Simulation summary

Task: estimate the r²SCAN+rVV10 result for the reaction C-C + HBr → C-Br + H-C of one molecule with one C-C bond in C96H54 model of a-C:H at 36 at% H (at one 1.58 Å bond picked for a low transition state, with the attacked C bonded to 4 C, and the leaving C to 1 H and 2 C at angles of 110° and 125° to the bond, before the molecule comes) (remark: the glass is a bond-switching model).
Answer: Bader charge of the attacked C -0.02 e and Bader charge of the leaving C -0.10 e